First-principles data

According to r2SCAN+rVV10 with HSE06 band edges, the HfSi$_2$ (010) [Cmcm]/AgCuS (010) [Cmcm] interface (remark: this method failed a lab check: a barrier's change between two metals on one substrate) has an electron barrier of 0.77 eV and a hole barrier of 0.35 eV.